DFT results

According to r2SCAN+rVV10, a film of cubic ruthenium aluminide (100) on cubic potassium hexachloroplatinate (100) (remark: this method failed a lab check: work of separation) has an interface separation energy of 1.41 J/m².

At the r2SCAN+rVV10 level, a film of fcc platinum(100) on cubic LuMg(100) shows an interface separation energy of 5.51 J/m², a shortest interfacial contact distance of 2.49 Å and a CPD of 2.60 eV.

According to r2SCAN+rVV10, a film of tetragonal InGaSb$_2$(112) [zincblende (110)] on tetragonal Th$_2$N$_2$Te(103) has an interface separation energy of 0.782 J/m², a shortest interfacial contact distance of 1.99 Å and an interface dipole Δ of 1.16 eV.

At the r2SCAN+rVV10 with HSE06 band edges level, a film of iridium(111) on antifluorite-structured lithium oxide (111) shows an electron barrier height of 5.32 eV.

At the r2SCAN+rVV10 level, a film of C15 YNi$_2$(110) on orthorhombic calcium chloride (110) shows a shortest interfacial contact distance of 2.69 Å and an interface dipole Δ of -0.249 eV.

According to r2SCAN+rVV10, a film of monoclinic hafnium tritelluride (001) on tetragonal zirconium silicon selenide (001) has an interface separation energy of 0.316 J/m², a shortest interfacial contact distance of 3.63 Å and a CPD of -0.0225 eV.

At the r2SCAN+rVV10 with HSE06 band edges level, Fm-3m Au(110) on Fddd SrN6(011) (remark: this method failed a lab check: a barrier's change between two metals on one substrate) shows an electron barrier height of 1.99 eV and a hole barrier height of 2.93 eV.

According to r2SCAN+rVV10 with HSE06 band edges, hexagonal molybdenum ditelluride (0001) covered by rhombohedral cesium dichloroiodide (01$\bar{1}$2) has a band offset VBM(CsICl$_2$) − VBM(MoTe$_2$) of -1.66 eV and a band offset CBM(CsICl$_2$) − CBM(MoTe$_2$) of 0.341 eV.